DFT results

| Compound | System | Method | Remark | Result |
|---|---|---|---|---|
| Ge(100)-(2×1) slab, one OH plus one H per dimer, every OH on the same row side, after F substitution of 2.3 OH per square nanometre | reaction OH(surface) + 1/2 F2(g) → F(surface) + 1/2 O2(g) + 1/2 H2(g), simulation cell with a 1.28 nm² cross-section parallel to the surface | r²SCAN+rVV10 | this method missed its lab check on metals | cumulative average reaction energy up to this coverage, starting from zero -0.61 eV |
| AlN(0001), with three F for every four top Al atoms, after adsorbing 6.0 HF per nm² | reaction HF(g) → HF(surface, split or whole), 1.00 nm² cell | rev-vdW-DF2//r²SCAN+rVV10 | not checked against measurements; a rebuilt layer, which a real surface needn't reach; the polar slab has an unscreened field | cumulative average reaction energy up to this coverage, starting from zero -1.99 eV; mean energy of reaction for raising the coverage from 4.0 per nm² to this value -1.87 eV |
| α-Al2O3(1-102) (initially bare) at a coverage of 0.8 HF/nm² | reaction HF(g) → HF(surface, split or whole), simulation cell with a 1.22 nm² cross-section parallel to the surface | RPA@PBEsol//r²SCAN+rVV10 | not checked against measurements | cumulative average reaction energy up to this coverage, starting from zero -2.05 eV |
| initially bare 4H-SiC(11-20), after adsorbing 0.9 O per nm² | reaction O(g) → O(surface), 1.07 nm² cell | RPBE//r²SCAN+rVV10 | r2SCAN+rVV10 missed its lab check on metals; a rebuilt layer, which a real surface needn't reach; this coverage is unstable against its neighbours, or a lower structure was missed | cumulative average reaction energy up to this coverage, starting from zero -5.43 eV |
| GaN(0001) surface with 3/4 ML NH2 and 1/4 ML NH3 atop Ga, after substitution of Cl for 5.7 NH2 per nm² | reaction NH2(surface) + 1/2 Cl2(g) → Cl(surface) + 1/2 N2(g) + H2(g), simulation cell with a 1.05 nm² cross-section parallel to the surface | RPBE//r²SCAN+rVV10 | not checked against measurements; the polar slab has an unscreened field | cumulative average reaction energy up to this coverage, starting from zero -1.02 eV |